* α-cristobalite SiO2(101) with 4.9 Q³ silanols/nm², V atom (in Cl3V; bonded to 3 Cl, and to 2 O of the surface) of the adsorbed product of the step O-H* + VCl4 → O-VCl3* + HCl, coverage 0.61 × 10¹⁴ cm⁻²: HSE06 ΔSCF on r²SCAN+rVV10 geometries (remark: its lab check passed, but had no case like this; its calibration, in a metal, may not carry over; the product may have lower forms; less sure, as electrons probably drifted into a level that the hole pulls down; about the mean of a spin-split line; less sure for a transition metal in a compound) core-level V 2p3/2 binding energy (from the vacuum level of the adsorbate-free surface, calibrated to one measured line) 522.55 eV